Crystal, Symmetry, Case, Functional, Remark, Result
IrRu6, R-3m, on the lattice of IrCo6, GAM, -, calculated band gap Eg 0.00 eV
orthorhombic In2Al3N4Sb, "Imm2, No. 44", -, MS1, -, volume 15.1 A^3/atom
IrYF6, R-3, -, PBEsol, doubtful, volume 16.5 A^3/atom
tetragonal Na2ZnSnSe4, "I-42m, No. 121", at 4 GPa, r²SCAN, -, electron band mass 0.43 m₀
orthorhombic IrGe, "Pnma, No. 62", "+5.4% shear, axes [100] and [001]", PBEsol, -, average DOS within approximately ±0.2 eV of the Fermi level 0.543 states/eV per atom; strain energy per atom 10.56 meV/atom; shearing stress 3.988 GPa
WTiPt2, Cmmm, -, r²SCAN, -, heat of formation -0.61 eV/atom
In4Ga2P3As3, P-4m2, -, SG4, -, polycrystalline transverse sound velocity 2.521 km/s; θD from the mean sound velocity 287.4 K
orthorhombic VRh, "Cmmm, No. 65", under biaxial strain of -3% in the (001) plane, PBEsol+SOC, -, calculated band gap Eg 0.00 eV
tetragonal Rb2CrCl2Br2, "I4/mmm, No. 139", cell parameters taken from Rb2MgCl2Br2, SevenNet-l3i5 (machine-learned potential), -, elastic constant C44 1.28 GPa; ν_VRH 0.363
rhombohedral In7P4As3, "R3m, No. 160", "R3m site ordering, fraction of unlike pairs = 14%", r²SCAN, -, ΔE relative to the R3m ordered structure (29% unlike pairs) -0.128 meV/atom
Ba2Ag4InSn3, P-4m2, -, r2SCAN+rVV10+SOC, -, average DOS within approximately ±0.2 eV of the Fermi level 0.446 states/eV per atom
tetragonal Zr4ZnCd, "P4/nmm, No. 129", -, PBEsol, -, volume 20.5 A^3/atom